Computed values

With DFT (r2SCAN), we obtain for Ag substituting for Al at the Σ5 (310)[001] symmetric tilt grain boundary in CsCl-type RuAl (substituting for Al 2.6 Å from the boundary plane, one solute atom per 0.84 nm²) (remark: not checked against measurements) a bulk-to-segregation-site energy difference for the solute, substitutional in bulk RuAl as reference (negative = exothermic segregation) of -0.09 eV.